According to HSE06 on r2SCAN+rVV10 geometries, a (001) MgO/BeO superlattice in the rock-salt structure (alternating 2 and 1 cation planes, zero stress) (remark: not checked against measurements; the rock-salt cell is probably only metastable; functionals give different forms of the rock-salt cell) has an energy with respect to 0.667 rock-salt MgO + 0.333 wurtzite BeO of 379.9 meV per formula unit.